methylated a-SiO2 representing SiOCH, with surface densities of 2.8 nm⁻² for Si-CH3 and 1.4 nm⁻² for OH, reaction O-H* + Ru(EtCp)(dmpd) → O-Ru(EtCp)* + Hdmpd (Ru(EtCp)(dmpd) = (2,4-dimethylpentadienyl)(ethylcyclopentadienyl)ruthenium), cell footprint 1.45 nm², gas pressure set to 10 Pa / transition-state theory on rev-vdW-DF2//r²SCAN+rVV10 (remark: this method missed its lab check on sticking probabilities; one patch of a glass that a learned potential made; the saddle may be that of another motion; the slab may have a lower form) / Arrhenius E_a of the reaction from the adsorbed state at 250 °C 1.26 eV / decadic logarithm of the rate coefficient in s⁻¹ for reaction out of the adsorbed state at 250 °C 0.9 / log10 k_r (reverse reaction, k_r in s⁻¹) at 250 °C 4.4 / log10 of the forward rate per site in s⁻¹ at 250 °C, ignoring the reverse reaction -6.4
amorphous Si3N4, surface groups: 4.3 NH2/nm² + 4.3 NH/nm², reaction N-H* + TiCl4 → N-TiCl3* + HCl at a full inhibitor layer of acetic acid (bound by AcOH + NH2* → C2H3O2* + NH3; 4.3 per nm²), less one molecule per cell,, cell footprint 1.16 nm², gas pressure set to 10 Pa / transition-state theory on optB88-vdW//r²SCAN+rVV10 (remark: not checked against measurements; its edge-sharing tetrahedra may be unusually reactive; one patch of a glass that a learned potential made; the slab has a lower form; with estimated vibrations) / Arrhenius E_a of the reaction from the adsorbed state at 250 °C 1.26 eV / decadic logarithm of the rate coefficient in s⁻¹ for reaction out of the adsorbed state at 250 °C 0.9 / log10 k_r (reverse reaction, k_r in s⁻¹) at 250 °C 10.2 / log10 of the reaction probability per surface collision at 250 °C -2.7
amorphous Al2O3 with 7.2 OH per nm², reaction CHO2* + H2 → HCOOH + H* at a full inhibitor layer of HCOOH (bound by HCOOH + OH* → CHO2* + H2O; 4.5 per nm²), 1.11 nm² cell, gas at 10 Pa / transition-state theory on rev-vdW-DF2//r²SCAN+rVV10 (remark: r2SCAN+rVV10 missed its lab check on layers' densities and losses; one patch of a glass that a learned potential made; the slab has a lower form) / Arrhenius E_a of the reaction from the adsorbed state at 250 °C 1.44 eV / decadic logarithm of the rate coefficient in s⁻¹ for reaction out of the adsorbed state at 250 °C -2.9 / log10 k_r (reverse reaction, k_r in s⁻¹) at 250 °C 11.4 / E_A (Arrhenius) for volatile product desorption at 250 °C 0.88 eV / log10 of the first-order rate constant for desorption of the gaseous product in s⁻¹ at 250 °C 8.6 / log10 of the reaction probability per surface collision at 250 °C -18.6
amorphous HfO2 surface with an OH density of 6.7 nm⁻², reaction O-H* + HfCl4 → O-HfCl3* + HCl at a full inhibitor layer of methanesulfonic acid (bound by MeSO3H + OH* → CH3SO3* + H2O; 4.2 per nm²), less one molecule per cell,, cell footprint 1.19 nm², gas pressure set to 10 Pa / transition-state theory on HSE06-D3(BJ)//r²SCAN+rVV10 (remark: not checked against measurements; one patch of a glass that a learned potential made; the reference layer relaxed to a lower form; with estimated vibrations) / Arrhenius E_a of the reaction from the adsorbed state at 250 °C 0.80 eV / decadic logarithm of the rate coefficient in s⁻¹ for reaction out of the adsorbed state at 250 °C 5.4 / log10 of the reaction probability per surface collision at 250 °C -0.2